[r²SCAN+U] Be2Fe(PO4)2 (space group P-4) (remark: the magnetic order is undecided): maximum local magnetic moment = 3.46 Bohr magnetons, magnetic polarization J = 0.32 T, magnetic energy difference ΔE = E_other − EFM (lowest-energy other order) = 0.0 meV per magnetic atom
[r²SCAN+rVV10] Br6 Mo1 Rb3 (space group R-3c): mean atomic volume = 35.5 Å³ per atom
[PBE+D3] C3H4SeS (space group P-1): mean atomic volume = 13.5 Å³ per atom
[PBE] F3 O1 Ta1 (space group Cmcm): volumetric mass density = 5.40 g/cm³, energy relative to competing phases = -23 meV atom⁻¹, cohesive energy = 6.12 eV per atom
[r²SCAN+rVV10] Br3 Rb1 Tl1 (space group P2_1/m): volumetric mass density = 5.37 g/cm³, energy relative to competing phases = 91 meV atom⁻¹, cohesive energy = 2.69 eV per atom
[r²SCAN+rVV10] Ca3 Cl3 Sb1 (space group Pm-3m): formation energy from the elements = -2.19 eV per atom
[PBE] H-LaBO3 (space group P2_1/m): net magnetic moment μ = 0.00 μB per atom
[r2SCAN] Ba2 H6 Mn1 Re1 (space group Fm-3m): net magnetic moment μ = 0.00 μB per atom